Calculated properties

According to r²SCAN, the point defect Ir_Ti in rutile titania (overall spin moment 2 μB when the defect charge is +3, 3 μB when it is +2) (remark: the spin is unsure; depends on the cell's size; such energies were too low in their lab check) has a vertical photoluminescence energy for electron capture at charge +3 of 1.59 eV.
At the r²SCAN level, Mg on Zn's site next to a vacancy of Zn in InGaZnO4 (P2/m) (with its cations ordered, net spin 1 μB at charge -1 and 0 μB at charge -2) (remark: one charge is never the lowest (negative U); such energies were too low in their lab check) shows a vertical photoluminescence energy for electron capture at charge -1 of 0.96 eV and a vertical hole photoionization energy of the defect in charge state -1 of 0.83 eV.